Simulation summary

DFT-r2SCAN gives the (001) surface of ordered LiIn$_{0.5}$Al$_{0.5}$ in Pmma a surface energy of 0.73 J/m2.
DFT-r2SCAN gives the (201) surface of Be$_{2}$NiFe in P4/mmm a surface energy of 2.69 J/m2.
r2SCAN+rVV10 predicts that the (10-10) surface of W$_{6}$BaTe$_{6}$ in P-6 has a surface energy of 0.36 J/m2.
r2SCAN+rVV10 predicts that the (001) surface of (C$_{2}$H$_{6}$)(CH$_{4}$)(HCl)$_{2}$(PCl$_{2}$F) in P-1 has a surface energy of 0.08 J/m2.
DFT-r2SCAN predicts that the (21-1) surface of Nb$_{2}$Sn$_{2}$Ti$_{2}$GaScO$_{16}$ in P2 has a surface energy of 1.16 J/m2.
DFT-r2SCAN predicts that the (010) surface of RuAsTe in P21/c has a surface energy of 1.12 J/m2.
DFT-r2SCAN predicts that the (10-1) surface of Sr2LaGaV2O9 in C2 has a surface energy of 1.06 J/m2.
DFT-r2SCAN predicts that the (101) surface of Ta$_{2}$N in P4$_{2}$/mnm (remark: perhaps lowered by a distortion) has a surface energy of 2.26 J/m2.
DFT-r2SCAN predicts that the (111) surface of δ-ZrH2 in Fm-3m has a surface energy of 1.34 J/m2.
r2SCAN+rVV10 predicts that the (110) surface of Y$_{2}$SrTe$_{4}$ in P2/m has a surface energy of 0.57 J/m2.
DFT-r2SCAN gives the (110) surface of CaTa2O6 in P42/mnm a surface energy of 1.07 J/m2.
DFT-r2SCAN predicts that the (103) surface of TlSn2Br5 in I4/mcm has a surface energy of 0.10 J/m2.